SnY4Te4 in C2/m was studied in r2SCAN, where its shortest bond length from Y to its first coordination sphere equals 3.058 angstrom and its longest center-to-vertex distance in the Y coordination polyhedron equals 3.147 angstrom.

ZrHf4N4 in I4/m (-1% biaxial strain in the (001) plane) was studied in PBEsol, where its V/N equals 13 Å3/atom.